DFT results

[HSE06 with r²SCAN's spin-orbit shift] WSeTe on HfNI: theoretical band gap of HfNI = 1.37 eV, theoretical band gap of WSeTe = 1.49 eV
[HSE06 with r²SCAN's spin-orbit shift] 2D heterostructure YOI/MoSeTe: theoretical band gap of MoSeTe = 1.59 eV, theoretical band gap of YOI = 4.44 eV